Simulation summary

Ni₃CoB₂ [Fmm2], (110)-oriented surface, 3.6 Å film by PET-OMat-S (machine-learned potential) => surface energy per unit area 2.25 J m-2
petříčekite (CuSe₂), (010)-oriented surface, 6.1 Å film by PBEsol => surface energy per unit area 0.23 J m-2
AlInPAs [Pm], (010)-oriented surface, 14.3 Å film by PBE (remark: doubtful: it includes the strain energy of another functional's geometry) => surface energy per unit area 0.63 J m-2
CdZnSeTe [R3m], (11-20) surface, 6.4 Å film by PBEsol => surface energy per unit area 0.36 J m-2
HgCd₂Mg₂TeSe₄ [C2], (100)-oriented surface, 4.8 Å film by PBEsol => surface energy per unit area 0.55 J m-2
AlInNSb [R3m], (112̄0)-oriented surface, 3.8 Å film by PET-MAD-S 1.6 (machine-learned potential) => surface energy per unit area 0.26 J m-2
TaAlO₄ [C2/m], (100)-oriented surface, 17.4 Å film by LDA (remark: doubtful: it includes the strain energy of another functional's geometry) => surface energy per unit area 1.81 J m-2
GaAlO₃ [R3c], (112̄0)-oriented surface, 4.9 Å film by PBE (remark: doubtful: it includes the strain energy of another functional's geometry) => surface energy per unit area 1.68 J m-2
Si2GeN4 [P21/m], (010) surface, 4.4 Å film by PET-OMAD-S (machine-learned potential) => surface energy per unit area 2.66 J m-2
TiNbRu2 [P4/mmm], (110) surface, 8.6 Å film by r2SCAN (remark: doubtful: it includes the strain energy of another functional's geometry) => surface energy per unit area 2.37 J m-2
ZrHf₅N₆ [C2/m], (100)-oriented surface, 14.5 Å film by PBE => surface energy per unit area 2.72 J m-2
ω-Zr [P6/mmm], (0001) surface, 5.2 Å film by SevenNet-0 (machine-learned potential) => surface energy per unit area 1.49 J m-2; vs experiment: Zr (α (hcp), P63/mmc): mean surface energy = 1.9 J/m²
CoFeNbSi [F4̄3m], (110)-oriented surface, 4.1 Å film by MACE-MPA-0 (machine-learned potential) => surface energy per unit area 1.77 J m-2
RhCo [P63/mmc], (10-10) surface, 4.5 Å film by MACE-MPA-0 (machine-learned potential) => surface energy per unit area 1.96 J m-2
Hg₂PBr [R3m], (112̄0)-oriented surface, 8.7 Å film by PBE => surface energy per unit area 0.01 J m-2
IrSn2 [Fm-3m], (111) surface, 11.0 Å film by r2SCAN (remark: doubtful: it includes the strain energy of another functional's geometry) => surface energy per unit area 0.84 J m-2
MnP-type WP, (001)-oriented surface, 9.3 Å film by r2SCAN => surface energy per unit area 2.30 J m-2
MoPt2-type Pt₂V, (001)-oriented surface, 4.2 Å film by PBE => surface energy per unit area 2.25 J m-2
Sr₂NF [R3̄m], (112̄0)-oriented surface, 5.7 Å film by SevenNet-l3i5+D3(BJ) (machine-learned potential) => surface energy per unit area 1.22 J m-2
LiCuHBr [R3m], (11-20) surface, 7.5 Å film by PBEsol (remark: doubtful: it includes the strain energy of another functional's geometry) => surface energy per unit area 0.20 J m-2
B2 MnNi [Pm3̄m], (110)-oriented surface, 8.1 Å film by WC (remark: doubtful: it includes the strain energy of another functional's geometry) => surface energy per unit area 2.26 J m-2
Sn₂Au [I4/mmm], (001)-oriented surface, 12.9 Å film by rev-vdW-DF2 => surface energy per unit area 0.36 J m-2
CdO [P4₂/mnm], (001)-oriented surface, 3.6 Å film by r2SCAN+rVV10 => surface energy per unit area 1.14 J m-2; vs experiment: CdO (Fm-3m): mean surface energy = 0.5 J/m² (rough surface enthalpy from heat of dissolution of powder, heat of solution calorimetry)
Ni, (111)-oriented surface, 4.0 Å film by PBE (remark: doubtful: it includes the strain energy of another functional's geometry) => surface energy per unit area 2.19 J m-2; vs experiment: Ni (Fm-3m): mean surface energy = 1.81 J/m² (solid-vapor, at the melting point)